Calculated properties

With r²SCAN+rVV10 with HSE06 band edges, we obtain for a silicon vacancy in monoclinic GeSiS₃ [P2₁/c, no. 14] (in the growth that favours it most) (remark: further charges may be stable) a midgap formation energy of 1.64 eV. Calculations on the (101) surface of Zr2Ni2InSb [I-42d] (ending in half a plane of Ni over ZrSb) with r²SCAN yield an energy of filled surface states above the top of the valence band of 0.32 eV and a direction-averaged surface stress (tensile positive) of 0.8 N/m.